When Cs$_{2}$Au$_{2}$TiS$_{4}$ (No. 21) is calculated with PET-MAD-S 1.6 (machine-learned potential), the Debye temperature Θ$_{D}$ from the average sound velocity is 200.0 K.
When Li$_{2}$HgGeS$_{2}$Te$_{2}$ (No. 5) is calculated with PBEsol, the Debye temperature Θ$_{D}$ from the average sound velocity is 190.3 K.
When Rb$_{4}$HgP$_{2}$ (No. 166) is calculated with PBEsol, the Debye temperature Θ$_{D}$ from the average sound velocity is 141.3 K.
When RhCu$_{2}$Ga (No. 123) is calculated with PBEsol, the Debye temperature Θ$_{D}$ from the average sound velocity is 403.6 K.
We ran PBEsol on NaLuTe$_{2}$ (No. 166) and found that its Debye temperature Θ$_{D}$ from the average sound velocity is 192.8 K.
We ran PBEsol on VIr2Rh (P4/mmm) and found that its Debye temperature Θ$_{D}$ from the average sound velocity is 502.4 K.
When Ba2PtH4 (I4/mmm) is calculated with BLYP+D3(BJ)-ATM, the Debye temperature Θ$_{D}$ from the average sound velocity is 184.7 K.
When VPtGe (P21/m) is calculated with HSE06, the Debye temperature Θ$_{D}$ from the average sound velocity is 372.2 K.
When Cu$_{2}$InGaO$_{4}$ (No. 12) is calculated with PBEsol, the Debye temperature Θ$_{D}$ from the average sound velocity is 396.4 K.
When CdSb$_{2}$ (No. 96) is calculated with PBEsol, the Debye temperature Θ$_{D}$ from the average sound velocity is 170.8 K.
When Pb$_{2}$ZnSSe$_{2}$ (No. 44) is calculated with AM05, the Debye temperature Θ$_{D}$ from the average sound velocity is 168.1 K.
When Li$_{2}$PbGeTe$_{3}$Se (No. 8) is calculated with MACE-MPA-0 (machine-learned potential), the Debye temperature Θ$_{D}$ from the average sound velocity is 131.2 K.
We ran PBEsol on ordered SrS$_{0.2}$Se$_{0.8}$ (No. 139) and found that its Debye temperature Θ$_{D}$ from the average sound velocity is 278.2 K.
We ran PBEsol on RaAs$_{2}$O$_{6}$ (No. 162) and found that its Debye temperature Θ$_{D}$ from the average sound velocity is 406.1 K.
We ran PBEsol on MgScPdNi (No. 216) and found that its Debye temperature Θ$_{D}$ from the average sound velocity is 315.9 K.
When Na$_{6}$OS$_{2}$ (No. 164) is calculated with HSE06, the Debye temperature Θ$_{D}$ from the average sound velocity is 405.6 K.
We ran PBEsol on RbKZn$_{2}$As$_{2}$ (No. 164) and found that its Debye temperature Θ$_{D}$ from the average sound velocity is 266.8 K.
When CsLaTi$_{2}$O$_{6}$ (No. 12) is calculated with PBEsol, the Debye temperature Θ$_{D}$ from the average sound velocity is 385.3 K.
We ran MACE-MPA-0+D3(BJ) (machine-learned potential) on NaLa$_{2}$TaS$_{3}$O$_{3}$ (No. 7) and found that its Debye temperature Θ$_{D}$ from the average sound velocity is 290.7 K.
We ran PBEsol on Rb$_{2}$KTlCl$_{4}$ (No. 10) and found that its Debye temperature Θ$_{D}$ from the average sound velocity is 162.9 K.
We ran PBEsol on CaMn$_{3}$O$_{6}$ (No. 146) and found that its Debye temperature Θ$_{D}$ from the average sound velocity is 570.2 K.
When ZrPtRuZn (F-43m) is calculated with HSE06, the Debye temperature Θ$_{D}$ from the average sound velocity is 363.7 K.
When CaMg$_{5}$As$_{4}$ (No. 164) is calculated with LDA, the Debye temperature Θ$_{D}$ from the average sound velocity is 361.0 K.
When AuAlS$_{2}$ (No. 166) is calculated with LDA, the Debye temperature Θ$_{D}$ from the average sound velocity is 280.1 K.